When the band of the O-H stretch of hydrogen-bonded OH bonded to Si (the lower in wavenumber of 2 such; one mode per cell) at the reacting site after the step O-H* + SiMe3(OMe) → O-SiMe2(OMe)* + CH4 on OH-terminated α-cristobalite SiO$_2$(101) with 4.9 single Si-OH groups per nm² (cell area 1.6 nm²) is calculated with DFT (PBEsol) (remark: not checked against measurements; the product may have lower forms), the out-of-plane IR intensity per cell is 250 km/mol.